* clean Ru(0001), reaction Ru(EtCp)(NC4H4) → Ru(EtCp)* + NC4H4* (Ru(EtCp)(NC4H4) = (ethylcyclopentadienyl)(pyrrolyl)ruthenium) at a full inhibitor layer of butanethiol (bound by BuSH → C4H9S* + ½ H2; 5.7 per nm²), less one molecule per cell,, 1.57 nm² cell: rev-vdW-DF2//r2SCAN+rVV10 (remark: not checked against measurements; an unconfirmed saddle; the inhibitors move aside, over an unknown barrier; the top may be a constrained point on the way into the layer) transition-state energy relative to the separated reactants 2.29 eV, activation energy E_a referenced to the adsorbed state 2.85 eV, shift of the transition-state energy by the inhibitor, inhibited less uninhibited surface, each at its best site 5.46 eV
* hydroxylated wurtzite ZnO(0001), with 5.6 bridging OH per nm², reaction O-H* + SiH2Cl2 → O-SiH2Cl* + HCl (first ligand exchange), 1.08 nm² cell: rev-vdW-DF2//r2SCAN+rVV10 (remark: r2SCAN+rVV10 missed its lab check on barriers; the polar slab has an unscreened field; the products lie above the transition state; the saddle covers only part of the step) transition-state energy relative to the separated reactants -1.00 eV
* a-SiO2 slab with 4.1 surface OH per nm², reaction [C7H17NO2Si]H* + Ru(EtCp)2 → [C7H17NO2Si]Ru(EtCp)* + EtCpH (Ru(EtCp)2 = bis(ethylcyclopentadienyl)ruthenium) at a full inhibitor layer of (3-aminopropyl)triethoxysilane (bound by APTES + H* → SiC7H18NO2* + C2H6O; 1.4 per nm²), 1.45 nm² cell: rev-vdW-DF2//r2SCAN+rVV10 (remark: not checked against measurements; an unconfirmed saddle; one patch of a glass that a learned potential made; the slab has a lower form) transition-state energy relative to the separated reactants 1.63 eV, activation energy E_a referenced to the adsorbed state 2.41 eV
* amorphous Si3N4 film surface with NH2 and NH site densities of 4.3 and 4.3 nm⁻², respectively, reaction Hf(NMe2)4 → HfC8H24N4* (in which the surface's N-Si bond parts; Hf(NMe2)4 = tetrakis(dimethylamido)hafnium), 1.16 nm² cell: HSE06-D3(BJ)//r2SCAN+rVV10 (remark: r2SCAN+rVV10 missed its lab check on barriers; its edge-sharing tetrahedra may be unusually reactive; one patch of a glass that a learned potential made; the slab has a lower form) transition-state energy relative to the separated reactants -0.02 eV